Computed values

Compound  Theory  Remark  Activation energy relative to the separately adsorbed reactants [eV]
the reaction CH3CH2OH* + O* → CH3CH2O* + OH* on Ru(0001)  rev-vdW-DF2  this method missed its lab check  0.45
surface reaction N(CH₃)₂(ads) + CH₃OH(ads) → HN(CH₃)₂(ads) + CH₃O(ads) on Mo(321)  r2SCAN+rVV10//rev-vdW-DF2  the same calculation in rev-vdW-DF2 missed its lab check  0.57